{"formula": "CaInSi", "sg": "P3m1", "xc": "r2SCAN", "shear modulus [GPa]": 32, "Young's modulus E [GPa]": 79}
{"formula": "Li3Pd4Al", "sg": "Im-3m", "xc": "PBEsol", "shear modulus [GPa]": 56, "Young's modulus E [GPa]": 144}
{"formula": "WBeSiC2", "sg": "P3m1", "xc": "r2SCAN", "shear modulus [GPa]": 153, "Young's modulus E [GPa]": 368}
{"formula": "YBiFe6(BO3)8", "sg": "P2", "xc": "r2SCAN+U", "shear modulus [GPa]": 63, "Young's modulus E [GPa]": 169}
{"formula": "ZrB12 (zirconium dodecaboride)", "sg": "Fm-3m", "xc": "r2SCAN", "shear modulus [GPa]": 216, "Young's modulus E [GPa]": 499}
{"formula": "calcite-type ScBO3", "sg": "R-3c", "xc": "r2SCAN+rVV10", "shear modulus [GPa]": 87, "Young's modulus E [GPa]": 225}
{"formula": "LaIrB", "sg": "P2_1/c", "xc": "r2SCAN", "shear modulus [GPa]": 34, "Young's modulus E [GPa]": 92}
{"formula": "L10 CoNi", "xc": "r2SCAN", "shear modulus [GPa]": 91, "Young's modulus E [GPa]": 240, "measured": "CoNi (fcc, Fm-3m): shear modulus = 69.6 GPa, Young's modulus = 183.4 GPa (tensile test)"}
{"formula": "orthorhombic tin monoselenide", "sg": "Pnma", "xc": "r2SCAN+rVV10", "shear modulus [GPa]": 20, "Young's modulus E [GPa]": 48, "measured": "shear modulus = 16 GPa (α), Young's modulus = 39 GPa (α)"}
{"formula": "CaHf6TiCo6PtSb7As", "sg": "R3m", "xc": "r2SCAN", "shear modulus [GPa]": 73, "Young's modulus E [GPa]": 184}
{"formula": "Ta8WRe3Au12", "sg": "P4mm", "xc": "r2SCAN", "shear modulus [GPa]": 64, "Young's modulus E [GPa]": 172}
{"formula": "Ni2BeSi", "sg": "Fm-3m", "xc": "r2SCAN", "shear modulus [GPa]": 80, "Young's modulus E [GPa]": 215}
{"formula": "Mo3Re", "sg": "Pm-3n", "xc": "r2SCAN", "shear modulus [GPa]": 126, "Young's modulus E [GPa]": 332}
{"formula": "PtTe3", "sg": "Ia-3d", "xc": "r2SCAN+rVV10", "shear modulus [GPa]": 32, "Young's modulus E [GPa]": 84}
{"formula": "LaPt2O4", "sg": "P4_2/mmc", "xc": "r2SCAN", "shear modulus [GPa]": 49, "Young's modulus E [GPa]": 126}
{"formula": "NiPt(CN)6", "sg": "Fm-3m", "xc": "r2SCAN", "shear modulus [GPa]": 18, "Young's modulus E [GPa]": 50}
{"formula": "Ba4Bi2N", "sg": "I4/mmm", "xc": "r2SCAN+rVV10", "shear modulus [GPa]": 17, "Young's modulus E [GPa]": 44}
{"formula": "Sc3Ni2Os4", "sg": "Cmcm", "xc": "r2SCAN", "shear modulus [GPa]": 67, "Young's modulus E [GPa]": 183}
{"formula": "Ba3P2S8", "sg": "P21/c", "xc": "r2SCAN+rVV10", "shear modulus [GPa]": 20, "Young's modulus E [GPa]": 51}
{"formula": "Cu3Zn2Ga", "sg": "Pmma", "xc": "r2SCAN", "shear modulus [GPa]": 51, "Young's modulus E [GPa]": 136}
{"formula": "Ag2InAlTe4", "sg": "P222_1", "xc": "r2SCAN", "shear modulus [GPa]": 16, "Young's modulus E [GPa]": 42}
{"formula": "Re3OsN", "sg": "P6_3mc", "xc": "PBEsol", "shear modulus [GPa]": 237, "Young's modulus E [GPa]": 598}
{"formula": "GeWO4", "sg": "P2_13", "xc": "r2SCAN+U", "shear modulus [GPa]": 14, "Young's modulus E [GPa]": 30}
{"formula": "CaMnO3 (calcium manganite)", "sg": "R-3", "xc": "r2SCAN+U", "shear modulus [GPa]": 66, "Young's modulus E [GPa]": 173}